[r²SCAN ΔSCF] baddeleyite (zirconium oxide), Ca–Nb defect pair (Ca_Zr–Nb_Zr), charge -1, atom: Nb with 7 O at 1.85 to 2.27 Å, part of the defect (remark: such values missed their lab check, which had only other elements): Nb 3d binding energy minus that of niobium substituting for zirconium in charge state +1 = -0.50 eV, initial-state component of the Nb 3d XPS chemical shift, referenced to niobium substituting for zirconium in the +1 charge state = -0.55 eV, Nb 3d XPS shift due to final-state effects (referenced to niobium substituting for zirconium in the +1 charge state) = 0.05 eV